First-principles data

Within TASK, V_O + 2 H near the a-Al₂O₃/a-InGaZnO₄ interface (0.6 Å into the amorphous Al2O3 from interface 1) (remark: one site in one model; the passivant doesn't stay bonded at the defect; the same calculation in HSE06 missed its lab check) is found to have a thermodynamic charge-state transition energy (+4/+2) measured from the valence band top of amorphous InGaZnO₄ of 1.76 eV.
Within DFT-r2SCAN, O vacancy with added S near the amorphous SiO₂/amorphous InGaZnO₄ interface (model 2) (1.3 Å into the amorphous InGaZnO4 from interface 2) (remark: one site in one model; the glass itself may hold the carrier; includes a wider rearrangement of the stack; its depth differs with its charge; the same calculation in HSE06 missed its lab check) is found to have a thermodynamic charge-state transition energy (+2/0) measured from the valence band top of amorphous InGaZnO₄ of 1.09 eV.